DFT results

Task: estimate the optPBE-vdW result for Os4Ga [I4/m, tetragonal].
Answer: formation energy 0.24 eV/atom